Within r²SCAN+rVV10, Fe3 Ge1 Rh2 [P-3m1] is found to have a net moment of 1.67 μB/atom.
Within r²SCAN+rVV10, Cu4SeCl4 [I-4] (remark: the magnetic order is undecided) is found to have a net moment of 0.14 μB/atom.
In6 Se4 Te5 [P31m] was studied in PBE, where its net moment equals 0.00 μB/atom.
double perovskite Sr2InTaO6 was studied in r²SCAN, where its net moment equals 0.00 μB/atom.
Ti3C2O2 [R-3m] was studied in r²SCAN+rVV10, where its net moment equals 0.00 μB/atom.
Within HSE06, CaZnSi [F-43m] is found to have a net moment of 0.00 μB/atom.
Ag1 In1 Te4 Zn2 [I-4] was studied in r²SCAN+rVV10, where its net moment equals 0.00 μB/atom.
Ca2 H9 Na1 Rh2 [P-3m1] was studied in PBEsol, where its net moment equals 0.00 μB/atom.
Within r²SCAN+rVV10, Al1 Nb1 O6 Sr2 [Fm-3m] is found to have a net moment of 0.00 μB/atom.
Cd2ZnTeO6 [P21/c] was studied in r²SCAN+rVV10, where its net moment equals 0.00 μB/atom.
Within optB86b-vdW, Ga1 In1 S3 [P-3m1] is found to have a net moment of 0.00 μB/atom.
CuHS [Pca21] was studied in r²SCAN+D4, where its net moment equals 0.00 μB/atom.
O6 Pd1 Sr2 Ti1 [P6_3/mmc] was studied in r²SCAN, where its net moment equals 0.00 μB/atom.
K5 Nb4 O15 Sb1 [Cm] was studied in r²SCAN, where its net moment equals 0.00 μB/atom.
corundum-type Ti2O3 was studied in PBEsol, where its net moment equals 0.00 μB/atom.
Within r²SCAN, Cu1 S2 [Pa-3] is found to have a net moment of 0.00 μB/atom.